Calculated properties

ordered In0.5Al0.5P (space group P-4m2), point defect Li_{Al} / r2SCAN / no. of unpaired e⁻ (charge -1) 1 / no. of unpaired e⁻ (charge -2) 0.0